Computed values

With evGW@r2SCAN, we obtain for B2PAs (R3m) a calculated minimum direct band gap of 3.846 eV.

Calculations on silicon disulfide (P6₃/mmc) with HSE06+D3(BJ) yield a calculated minimum direct band gap of 1.271 eV.